Simulation summary

- ordered Al0.25In0.75N (No. 221): PBEsol+D3(BJ) (remark: doubtful: it includes the strain energy of another functional's geometry) ΔE_f -0.15 eV per atom
- Cd1 Hg4 Mg1 Te8 Zn2 (No. 8): DFT-r2SCAN ΔE_f -0.42 eV per atom
- β-SrHN: DFT-HSE06 (remark: doubtful: it relaxed to a cell whose proportions differ from the given one's by over 8%) ΔE_f -0.69 eV per atom
- Cd1 Mg1 O8 Si2 Zn2 (No. 6): SevenNet-0+D3(BJ) (machine-learned potential) ΔE_f -2.11 eV per atom
- YCuSTe (R-3m): vdW-DF2 (remark: doubtful: it includes the strain energy of another functional's geometry) ΔE_f -1.17 eV per atom
- Hf4TiMoSi4 (P4/m): PET-OMat-S (machine-learned potential) ΔE_f -0.79 eV per atom
- Au5 Ca1 Mg1 (No. 119): DFT-PBEsol ΔE_f -0.54 eV per atom
- Al2 Mo1 Ti3 (No. 164): DFT-HSE06 (remark: doubtful: it includes the strain energy of another functional's geometry) ΔE_f -0.44 eV per atom
- B1 Hf2 Ir6 (No. 225): DFT-r2SCAN ΔE_f -0.94 eV per atom
- Ag1 Al3 Ti2 (No. 156): DFT-HSE06 (remark: doubtful: it includes the strain energy of another functional's geometry) ΔE_f -0.11 eV per atom
- Co1 Pt5 (No. 123): SOGGA (remark: doubtful: it includes the strain energy of another functional's geometry) ΔE_f -0.04 eV per atom
- Ca1 Ni1 O3 (No. 140): DFT-r2SCAN ΔE_f -1.79 eV per atom
- Hf3Zr2S4Se6 (Cm), sheet, 1 layer: PET-OMAD-S (machine-learned potential) (remark: doubtful: it includes the strain energy of another functional's geometry) ΔE_f -1.42 eV per atom
- ordered Hf0.75Zr0.25N (No. 194): SevenNet-0 (machine-learned potential) ΔE_f -1.79 eV per atom
- BaLaPd2P2 (P-3m1): r2SCAN-L (remark: doubtful: it includes the strain energy of another functional's geometry) ΔE_f -1.22 eV per atom
- C1 Ca1 F1 O3 Rb1 (No. 187): DFT-HSE06 ΔE_f -2.50 eV per atom